ordered Mg0.5Hg1.5OS in C2 by r²SCAN -> θD from the mean sound velocity 162.3 K
MgLaPdAg in R3m by PBEsol -> θD from the mean sound velocity 234.1 K
Pd3Pt3NiSn in Amm2 by SevenNet-0 (machine-learned potential) -> θD from the mean sound velocity 235.7 K
Nb2WMo3 in Cmmm by PBEsol -> θD from the mean sound velocity 405.9 K